First-principles data

| Compound | Space group | Method | Result |
|---|---|---|---|
| B2 NiGa | Pm-3m | r2SCAN | frequency shift per unit pressure of the highest Gamma-point phonon 3.00 cm⁻¹ per GPa; mode Grüneisen parameter γi for the highest zone-centre optical mode 2.47; min. mode Gruneisen parameter at Γ (wavenumbers over 50 cm⁻¹) 2.47; B (hydrostatic compression) 177 GPa; highest zone-centre vibrational wavenumber excluding the longitudinal-optical (LO) shift 214 cm-1 |
| Pt2O3F2 | C2/m | r2SCAN | frequency shift per unit pressure of the highest Gamma-point phonon 4.49 cm⁻¹ per GPa; mode Grüneisen parameter γi for the highest zone-centre optical mode 0.53; Raman pressure coefficient ∂ω/∂p (highest-frequency Raman line) 4.09 cm⁻¹ per GPa; min. mode Gruneisen parameter at Γ (wavenumbers over 50 cm⁻¹) 0.05; B (hydrostatic compression) 84 GPa; highest zone-centre vibrational wavenumber excluding the longitudinal-optical (LO) shift 708 cm-1 |
| cubic Li3Tl | Fm-3m, no. 225 | r2SCAN | frequency shift per unit pressure of the highest Gamma-point phonon 14.93 cm⁻¹ per GPa; mode Grüneisen parameter γi for the highest zone-centre optical mode 1.07; Raman pressure coefficient ∂ω/∂p (highest-frequency Raman line) 16.40 cm⁻¹ per GPa; min. mode Gruneisen parameter at Γ (wavenumbers over 50 cm⁻¹) 1.07; B (hydrostatic compression) 25 GPa |
| tetragonal LuRh2Ge2 | I4/mmm, no. 139 | r2SCAN | frequency shift per unit pressure of the highest Gamma-point phonon 4.61 cm⁻¹ per GPa; mode Grüneisen parameter γi for the highest zone-centre optical mode 2.38; Raman pressure coefficient ∂ω/∂p (highest-frequency Raman line) 4.61 cm⁻¹ per GPa; min. mode Gruneisen parameter at Γ (wavenumbers over 50 cm⁻¹) 1.12; B (hydrostatic compression) 152 GPa |
| tetragonal AlNbO4 | I41md, no. 109 | r2SCAN | frequency shift per unit pressure of the highest Gamma-point phonon 4.82 cm⁻¹ per GPa; mode Grüneisen parameter γi for the highest zone-centre optical mode 1.26; Raman pressure coefficient ∂ω/∂p (highest-frequency Raman line) 4.82 cm⁻¹ per GPa; min. mode Gruneisen parameter at Γ (wavenumbers over 50 cm⁻¹) -4.05; B (hydrostatic compression) 226 GPa; highest zone-centre vibrational wavenumber excluding the longitudinal-optical (LO) shift 866 cm-1 |
| tetragonal LaGaO3 | P4/mbm, no. 127 | r2SCAN | frequency shift per unit pressure of the highest Gamma-point phonon 6.69 cm⁻¹ per GPa; mode Grüneisen parameter γi for the highest zone-centre optical mode 1.84; pressure coefficient of the highest-frequency Raman-active mode 2.20 cm⁻¹ per GPa; min. mode Gruneisen parameter at Γ (wavenumbers over 50 cm⁻¹) -0.23; B (hydrostatic compression) 193 GPa; highest zone-centre vibrational wavenumber excluding the longitudinal-optical (LO) shift 703 cm-1 |
| LiNbO3-type ZnSnO3 | R3c | r2SCAN | frequency shift per unit pressure of the highest Gamma-point phonon 5.28 cm⁻¹ per GPa; mode Grüneisen parameter γi for the highest zone-centre optical mode 1.46; pressure coefficient of the highest-frequency Raman-active mode 5.57 cm⁻¹ per GPa; min. mode Gruneisen parameter at Γ (wavenumbers over 50 cm⁻¹) 0.56; B (hydrostatic compression) 193 GPa; highest zone-centre vibrational wavenumber excluding the longitudinal-optical (LO) shift 700 cm-1 |
| delafossite CuCoO2 | R-3m | r2SCAN | frequency shift per unit pressure of the highest Gamma-point phonon 4.34 cm⁻¹ per GPa; mode Grüneisen parameter γi for the highest zone-centre optical mode 1.18; Raman pressure coefficient ∂ω/∂p (highest-frequency Raman line) 4.15 cm⁻¹ per GPa; min. mode Gruneisen parameter at Γ (wavenumbers over 50 cm⁻¹) -0.35; B (hydrostatic compression) 195 GPa; highest zone-centre vibrational wavenumber excluding the longitudinal-optical (LO) shift 721 cm-1 |